Formula; Symmetry; Method; Heat of formation [eV/atom]
rhombohedral CeLi4S8Sm3; No. 166; r²SCAN; -2.1
rhombohedral Cr3Ga2Mo3; No. 155; r²SCAN; 0.0
orthorhombic Ce4ClS3; No. 65; r²SCAN; -2.2
orthorhombic CuFrO2; No. 63; r²SCAN; -1.1
hexagonal HfMn2; No. 194; r²SCAN; -0.2
tetragonal Cu3Rh4; No. 139; r²SCAN; 0.1
tetragonal SnTe4Tl2Zn; No. 121; r2SCAN+rVV10; -0.4
NbWMo2; P4/mmm; r²SCAN; -0.1
orthorhombic AlAs2Ni5; No. 71; r²SCAN; -0.3
orthorhombic Cs2HfLi2Te4; No. 21; r2SCAN+rVV10; -1.2
orthorhombic F6Pb2RbTl; No. 38; r²SCAN; -2.5
trigonal F6GaLiSn; No. 149; r²SCAN; -2.8